First-principles data

VO₂ (space group Pmn2₁); r2SCAN+U; density 4.65 g/cm³; energy above competing phases -10 meV/atom [measured: VO2 (monoclinic, P21/c): density = 4.65 g/cm³ (X-ray density)]
Ca₄Ru₈B₇ (space group Pm), spin-paired calculation; r²SCAN; density 6.68 g/cm³; cohesive energy 5.67 eV/atom; states at Fermi level 0.39 per eV per atom
TlTbTe₂ (space group R3̄m); r2SCAN+rVV10; density 7.48 g/cm³; energy above competing phases -54 meV/atom [measured: density = 7.31 g/cm³ (α-NaFeO2 type, X-ray density)]
KYVO₄ (space group P4/nmm); r2SCAN+U; density 4.30 g/cm³
K₂AgCuCl₆ (space group P2₁/c); r2SCAN+rVV10; density 3.24 g/cm³; energy above competing phases 4 meV/atom; cohesive energy 3.07 eV/atom; states at Fermi level 0.19 per eV per atom
CaSiO(OH)3Cl (space group P1); r2SCAN+rVV10; density 2.35 g/cm³; cohesive energy 4.81 eV/atom
Rh₃Be₅Si (space group Amm2); r²SCAN; density 6.70 g/cm³; energy above competing phases 217 meV/atom; cohesive energy 4.85 eV/atom; states at Fermi level 0.30 per eV per atom
Lu₇Ru₂Te₂ (space group Imm2); PBE; density 10.10 g/cm³; energy above competing phases -30 meV/atom; cohesive energy 5.00 eV/atom; states at Fermi level 0.75 per eV per atom
CsAs₂F₇ (space group C2/m); r²SCAN; density 3.65 g/cm³; cohesive energy 3.66 eV/atom
CoSb₃ skutterudite; r²SCAN; density 7.59 g/cm³; energy above competing phases -74 meV/atom; cohesive energy 3.23 eV/atom [measured: density = 7.64 g/cm³ (skutterudite, 298 K, X-ray density)]
Ir₂NiSi (space group Pnma); PBE; density 14.75 g/cm³; energy above competing phases 9 meV/atom; cohesive energy 6.39 eV/atom; states at Fermi level 0.80 per eV per atom
Hf₆O₉N₂ (space group Cm); PBE; density 10.26 g/cm³; energy above competing phases 86 meV/atom; cohesive energy 7.54 eV/atom
LaPd₅Al₂ (space group I4/mmm); PBE; density 8.91 g/cm³; energy above competing phases -12 meV/atom; cohesive energy 4.59 eV/atom; states at Fermi level 0.31 per eV per atom
CoO₂ (space group Pa3̄); r2SCAN+U; density 6.31 g/cm³; energy above competing phases 189 meV/atom
BaSm2ZnO5 (space group Pnma); HSE06; density 7.38 g/cm³; energy above competing phases 6 meV/atom
BiSe₂ (space group C2/m); r2SCAN+rVV10; density 7.30 g/cm³; energy above competing phases 15 meV/atom; cohesive energy 3.00 eV/atom
YHfO₂N (space group P2₁2₁2₁); r²SCAN; density 8.12 g/cm³; energy above competing phases 54 meV/atom; cohesive energy 7.31 eV/atom
LiFeS₂ (space group Pna2₁); r2SCAN+rVV10; density 2.69 g/cm³; cohesive energy 4.11 eV/atom
Mn₃V₃O₈ (space group C2/m); r²SCAN; density 4.85 g/cm³; energy above competing phases 1 meV/atom; cohesive energy 5.69 eV/atom
CuPt-ordered Ga₂AsP; r2SCAN+rVV10; density 4.79 g/cm³; cohesive energy 3.64 eV/atom
Cs2ScTlH6 (space group Fm-3m); r²SCAN; density 4.36 g/cm³; energy above competing phases 106 meV/atom; cohesive energy 2.39 eV/atom
NaLiGeO₃ (space group Cc); PBE; density 3.28 g/cm³; energy above competing phases 42 meV/atom; cohesive energy 4.46 eV/atom
(C₂H₆O₂Se)(CH₄O₂Se) (space group P1); r2SCAN+D4; density 2.30 g/cm³; energy above competing phases 287 meV/atom
K₂Ga₃ (space group I4/mmm); r²SCAN; density 3.49 g/cm³; energy above competing phases -22 meV/atom; cohesive energy 2.27 eV/atom
Li₂MnVO₄ (space group P2/m); r2SCAN+U; density 4.10 g/cm³; energy above competing phases 74 meV/atom
KLiMn2O5 (space group P1); PBEsol; density 3.80 g/cm³
RbBF₄ (space group I4₁/amd); r²SCAN; density 3.22 g/cm³; energy above competing phases -295 meV/atom; cohesive energy 4.99 eV/atom
RaMn2Bi2 (space group I4/mmm); r2SCAN+rVV10; density 8.23 g/cm³; energy above competing phases -37 meV/atom; cohesive energy 3.25 eV/atom
PdPtBe (space group Cmcm); r²SCAN; density 13.61 g/cm³; cohesive energy 5.04 eV/atom; states at Fermi level 0.567 per eV per atom
Mg₂(OH)₃Cl (space group Pmn2₁); r2SCAN+rVV10; density 2.55 g/cm³; energy above competing phases 33 meV/atom; cohesive energy 4.25 eV/atom
YGaTeO6 (space group P-31c); r²SCAN; density 5.76 g/cm³; energy above competing phases -14 meV/atom; cohesive energy 5.17 eV/atom
MnRuCl₆ (space group R3); r2SCAN+rVV10; density 3.40 g/cm³; energy above competing phases -16 meV/atom; cohesive energy 3.39 eV/atom; states at Fermi level 0.36 per eV per atom